First-principles data

Q: What does r2SCAN+D3(BJ) give for Ga5Al3Se8 (P3m1) (+2% biaxial strain in the (0001) plane, other dimensions held)?
A: The hole mass (harmonic mean over directions) is 0.425 m_e, the energy relative to the unstrained cell is 7.655 meV/atom and the mean in-plane stress, positive in tension is 2.384 GPa.

As measured, SiO2 (amorphous) has a shear modulus of 30 GPa (quartz fiber) and a Young's modulus of 70 GPa (bulk).
Q: What does DFT-PBE give for SiO₂ (R32)?
A: The shear modulus (Hill average) is 27.29 GPa, the Young's modulus (Hill average) is 71.83 GPa, the elastic constant C11 is 77.46 GPa, the elastic constant C12 is 30.20 GPa and the elastic constant C13 is 61.56 GPa.

Task: estimate the GFN1-xTB (tight binding) result for HfTi6N7 (C2/m).
Answer: volume 9.3 Å³/atom

Q: What does DFT-PBEsol give for CsRbGe2Cl6 (P4/mmm)?
A: The mean electron mass is 0.12 m_e.